Computed values

At the r²SCAN level, trigonal ScHfN in P3m1 shows a V<sub>zz</sub> at the Sc nucleus of -1.58 ×10²¹ V/m², a Sc quadrupolar asymmetry parameter η<sub>Q</sub> of 0.00, a modulus of the scandium nuclear quadrupole coupling e²Qq/h of 8.43 MHz, a highest zero-field quadrupole resonance frequency of the Sc nuclei of 1.81 MHz, a V<sub>zz</sub> at the Hf nucleus of 9.48 ×10²¹ V/m² and a Hf quadrupolar asymmetry parameter η<sub>Q</sub> of 0.00.